One H2O molecule in amorphous MgSiO3 (at one cell's lowest site, centred 2.22 Å from the nearest atom of the undisturbed glass, closest contact H to O 1.68 Å, at rest) was studied in r2SCAN+rVV10 (remark: a learned potential made the glass; for the intact gas, which may also react with the glass), where its highest harmonic frequency of the guest (host atoms fixed) equals 3540 cm-1, its 2nd highest harmonic frequency from the guest-only partial Hessian equals 3450 cm-1, its harmonic vibrational frequency of the guest's 3rd highest mode with the glass atoms frozen equals 1650 cm-1, its 4th highest harmonic eigenfrequency of the guest with the glass immobilised equals 770 cm-1, its 5th highest harmonic eigenfrequency of the guest with the glass immobilised equals 650 cm-1 and its 6th highest harmonic eigenfrequency of the guest with the glass immobilised equals 580 cm-1.

One NH3 molecule in amorphous SiOₓ with x = 1.75 (modelled as Si40O70) (at one cell's bottleneck, in a ring of 7 Si and 6 O atoms, centred 2.39 Å from the nearest atom of the undisturbed glass, closest contact H to O 2.02 Å, at the transition state) was studied in r2SCAN+rVV10 (remark: the glass is a bond-switching model), where its 7th highest harmonic eigenfrequency of the guest with the glass immobilised equals 380 cm-1, its 8th highest harmonic eigenfrequency of the guest with the glass immobilised equals 360 cm-1, its 9th highest harmonic eigenfrequency of the guest with the glass immobilised equals 330 cm-1, its 10th highest harmonic eigenfrequency of the guest with the glass immobilised equals 260 cm-1 and its 11th highest harmonic eigenfrequency of the guest with the glass immobilised equals 130 cm-1.

Within r2SCAN+rVV10, one H2 molecule in amorphous MgAl2O4 (at one cell's bottleneck, in a ring of 3 Al, 1 Mg and 4 O atoms, centred 1.68 Å from the nearest atom of the undisturbed glass, closest contact H to Al 1.89 Å, at the transition state) (remark: a learned potential made the glass) is found to have a highest harmonic frequency of the guest (host atoms fixed) of 4340 cm-1, a 2nd highest harmonic frequency from the guest-only partial Hessian of 1250 cm-1, a harmonic vibrational frequency of the guest's 3rd highest mode with the glass atoms frozen of 1020 cm-1, a 4th highest harmonic eigenfrequency of the guest with the glass immobilised of 820 cm-1 and a 5th highest harmonic eigenfrequency of the guest with the glass immobilised of 450 cm-1.

Within r2SCAN+rVV10, one CH4 molecule in amorphous As2Se3 (at one cell's bottleneck, centred 2.2 Å from the nearest atom of the undisturbed glass, closest contact H to As 2.57 Å, at the transition state) (remark: a learned potential made the glass; one of the path's saddles is unconfirmed, so the barrier may be too low; a lower path may be missing) is found to have a 7th highest harmonic eigenfrequency of the guest with the glass immobilised of 1310 cm-1, a 8th highest harmonic eigenfrequency of the guest with the glass immobilised of 1300 cm-1, a 9th highest harmonic eigenfrequency of the guest with the glass immobilised of 1290 cm-1, a 10th highest harmonic eigenfrequency of the guest with the glass immobilised of 340 cm-1, a 11th highest harmonic eigenfrequency of the guest with the glass immobilised of 310 cm-1 and a 12th highest harmonic eigenfrequency of the guest with the glass immobilised of 260 cm-1.

One Kr atom in amorphous La2Si2O7 (at one cell's lowest site, centred 2.49 Å from the nearest atom of the undisturbed glass, closest contact Kr to O 2.70 Å, at rest) was studied in r2SCAN+rVV10 (remark: a learned potential made the glass), where its highest harmonic frequency of the guest (host atoms fixed) equals 160 cm-1, its 2nd highest harmonic frequency from the guest-only partial Hessian equals 140 cm-1 and its harmonic vibrational frequency of the guest's 3rd highest mode with the glass atoms frozen equals 110 cm-1.

Within r2SCAN+rVV10, one NO molecule in amorphous SiO2 with one OH group to six Si (modelled as Si36O75H6) (at one cell's bottleneck, centred 1.18 Å from the nearest atom of the undisturbed glass, closest contact O to H 2.03 Å, at the transition state) (remark: the glass is a bond-switching model; the search can miss sites where the gas takes an electron or reacts; what the saddle joins is unconfirmed; the top is approximate, as no saddle converged) is found to have a highest harmonic frequency of the guest (host atoms fixed) of 1930 cm-1, a 2nd highest harmonic frequency from the guest-only partial Hessian of 240 cm-1, a harmonic vibrational frequency of the guest's 3rd highest mode with the glass atoms frozen of 200 cm-1, a 4th highest harmonic eigenfrequency of the guest with the glass immobilised of 150 cm-1 and a 5th highest harmonic eigenfrequency of the guest with the glass immobilised of 100 cm-1.

One triplet O2 molecule in amorphous SiOCN (hydrogen content 11 at.%, cell composition Si$_{40}$O$_{40}$N$_{18}$C$_{10}$H$_{14}$) (at one cell's bottleneck, in a ring of 12 Si, 5 C, 4 N and 3 O atoms, centred 1.34 Å from the nearest atom of the undisturbed glass, closest contact O to H 2.14 Å, at the transition state) was studied in r2SCAN+rVV10 (remark: the glass is a bond-switching model; the search can miss sites where the gas takes an electron or reacts; the barrier is only a lower bound for its path), where its highest harmonic frequency of the guest (host atoms fixed) equals 1610 cm-1, its 2nd highest harmonic frequency from the guest-only partial Hessian equals 230 cm-1, its harmonic vibrational frequency of the guest's 3rd highest mode with the glass atoms frozen equals 190 cm-1, its 4th highest harmonic eigenfrequency of the guest with the glass immobilised equals 150 cm-1 and its 5th highest harmonic eigenfrequency of the guest with the glass immobilised equals 140 cm-1.

One H2O molecule in amorphous phase of TiSi$_2$O$_6$ (at one cell's bottleneck, in a ring of 4 Ti, 5 Si and 9 O atoms, centred 1.92 Å from the nearest atom of the undisturbed glass, closest contact H to O 2.21 Å, at the transition state) was studied in r2SCAN+rVV10 (remark: a learned potential made the glass; a lower path may be missing), where its highest harmonic frequency of the guest (host atoms fixed) equals 3800 cm-1, its 2nd highest harmonic frequency from the guest-only partial Hessian equals 3670 cm-1, its harmonic vibrational frequency of the guest's 3rd highest mode with the glass atoms frozen equals 1620 cm-1, its 4th highest harmonic eigenfrequency of the guest with the glass immobilised equals 630 cm-1, its 5th highest harmonic eigenfrequency of the guest with the glass immobilised equals 470 cm-1 and its 6th highest harmonic eigenfrequency of the guest with the glass immobilised equals 360 cm-1.

Within r2SCAN+rVV10, one triplet O2 molecule in amorphous Zr2Al2O7 (at one cell's bottleneck, centred 1.18 Å from the nearest atom of the undisturbed glass, closest contact O to Al 1.89 Å, at the transition state) (remark: a learned potential made the glass; bonds of the glass change; the search can miss sites where the gas takes an electron or reacts; for the intact gas, which may also react with the glass; the gas is partly an ion, which semilocal DFT favours; some of the gas's spin passes to the glass; a lower path may be missing) is found to have a highest harmonic frequency of the guest (host atoms fixed) of 1230 cm-1, a 2nd highest harmonic frequency from the guest-only partial Hessian of 500 cm-1, a harmonic vibrational frequency of the guest's 3rd highest mode with the glass atoms frozen of 410 cm-1, a 4th highest harmonic eigenfrequency of the guest with the glass immobilised of 340 cm-1 and a 5th highest harmonic eigenfrequency of the guest with the glass immobilised of 300 cm-1.

Within r2SCAN+rVV10, one CO2 molecule in amorphous phase of GeSe$_2$ (transition state with closest guest–host pair O···Se at 2.97 Å, in one cell's bottleneck centred 2.13 Å from the nearest atom of the glass without the guest) (remark: a learned potential made the glass) is found to have a highest harmonic frequency of the guest (host atoms fixed) of 2390 cm-1, a 2nd highest harmonic frequency from the guest-only partial Hessian of 1340 cm-1, a harmonic vibrational frequency of the guest's 3rd highest mode with the glass atoms frozen of 610 cm-1, a 4th highest harmonic eigenfrequency of the guest with the glass immobilised of 580 cm-1, a 5th highest harmonic eigenfrequency of the guest with the glass immobilised of 190 cm-1 and a 6th highest harmonic eigenfrequency of the guest with the glass immobilised of 130 cm-1.

Within r2SCAN+rVV10, one Ar atom in SiOₓ glass (x = 1.5, simulated as Si$_{44}$O$_{66}$) (at one cell's bottleneck, in a ring of 10 Si and 9 O atoms, centred 2.53 Å from the nearest atom of the undisturbed glass, closest contact Ar to O 2.73 Å, at the transition state) (remark: the glass is a bond-switching model) is found to have a highest harmonic frequency of the guest (host atoms fixed) of 160 cm-1 and a 2nd highest harmonic frequency from the guest-only partial Hessian of 150 cm-1.

Within r2SCAN+rVV10, one H2 molecule in amorphous phase of SnO$_2$ (site of lowest insertion energy in one supercell, nearest atom of the unperturbed glass 2.32 Å from its center, tightest contact H–O 2.01 Å, thermal motion neglected) (remark: a learned potential made the glass; for the intact gas, which may also react with the glass) is found to have a highest harmonic frequency of the guest (host atoms fixed) of 4170 cm-1, a 2nd highest harmonic frequency from the guest-only partial Hessian of 780 cm-1, a harmonic vibrational frequency of the guest's 3rd highest mode with the glass atoms frozen of 640 cm-1, a 4th highest harmonic eigenfrequency of the guest with the glass immobilised of 580 cm-1, a 5th highest harmonic eigenfrequency of the guest with the glass immobilised of 540 cm-1 and a 6th highest harmonic eigenfrequency of the guest with the glass immobilised of 450 cm-1.

Within r2SCAN+rVV10, one H2O molecule in amorphous phase of GeSe (transition state with closest guest–host pair H···Se at 2.33 Å, in one cell's bottleneck centred 2.62 Å from the nearest atom of the glass without the guest) (remark: a learned potential made the glass) is found to have a highest harmonic frequency of the guest (host atoms fixed) of 3710 cm-1, a 2nd highest harmonic frequency from the guest-only partial Hessian of 3550 cm-1, a harmonic vibrational frequency of the guest's 3rd highest mode with the glass atoms frozen of 1590 cm-1, a 4th highest harmonic eigenfrequency of the guest with the glass immobilised of 410 cm-1, a 5th highest harmonic eigenfrequency of the guest with the glass immobilised of 360 cm-1 and a 6th highest harmonic eigenfrequency of the guest with the glass immobilised of 280 cm-1.

Within r2SCAN+rVV10, one Kr atom in amorphous Al3O3N (at one cell's bottleneck, centred 1.16 Å from the nearest atom of the undisturbed glass, closest contact Kr to Al 2.45 Å, at the transition state) (remark: a learned potential made the glass; bonds of the glass change; the gas only turns or shifts at the saddle; a lower path may be missing) is found to have a highest harmonic frequency of the guest (host atoms fixed) of 230 cm-1 and a 2nd highest harmonic frequency from the guest-only partial Hessian of 140 cm-1.

Within r2SCAN+rVV10, one N2 molecule in amorphous phase of CaMgSi$_2$O$_6$ (site of lowest insertion energy in one supercell, nearest atom of the unperturbed glass 2.71 Å from its center, tightest contact N–Mg 2.64 Å, thermal motion neglected) (remark: a learned potential made the glass) is found to have a highest harmonic frequency of the guest (host atoms fixed) of 2500 cm-1, a 2nd highest harmonic frequency from the guest-only partial Hessian of 200 cm-1, a harmonic vibrational frequency of the guest's 3rd highest mode with the glass atoms frozen of 190 cm-1, a 4th highest harmonic eigenfrequency of the guest with the glass immobilised of 150 cm-1, a 5th highest harmonic eigenfrequency of the guest with the glass immobilised of 130 cm-1 and a 6th highest harmonic eigenfrequency of the guest with the glass immobilised of 100 cm-1.

One triplet O2 molecule in amorphous Na2Si2O5 (at one cell's lowest site, centred 2.54 Å from the nearest atom of the undisturbed glass, closest contact O to Na 2.42 Å, at rest) was studied in r2SCAN+rVV10 (remark: a learned potential made the glass; the search can miss sites where the gas takes an electron or reacts), where its highest harmonic frequency of the guest (host atoms fixed) equals 1570 cm-1, its 2nd highest harmonic frequency from the guest-only partial Hessian equals 200 cm-1, its harmonic vibrational frequency of the guest's 3rd highest mode with the glass atoms frozen equals 170 cm-1, its 4th highest harmonic eigenfrequency of the guest with the glass immobilised equals 110 cm-1, its 5th highest harmonic eigenfrequency of the guest with the glass immobilised equals 90 cm-1 and its 6th highest harmonic eigenfrequency of the guest with the glass immobilised equals 70 cm-1.